Formula; System; Method; Remark; EB(Mo 3d5/2) (EF = 0, calibrated to one experimental line) [eV]; Mo 3d5/2 core-level shift with respect to the substrate line [eV]; ΔBE_initial(Mo 3d5/2) vs. substrate peak [eV]; ΔBE_final(Mo 3d5/2) vs. substrate peak [eV]
clean Mo(110); "surface Mo atom (bonded to H and 10 Mo, and to C of the adsorbate; level with the adsorbate-free surface's top heavy atom) beside reacted SiMe3(NMe2) (split into C4H12NSi (on Mo) and CH3 (on Mo)), adsorbate coverage of 0.89 per nm²"; r²SCAN ΔSCF on r²SCAN+rVV10 geometries; "its lab check passed, but had no case like this; other products may be lower"; 227.77; -0.13; -0.01; -0.12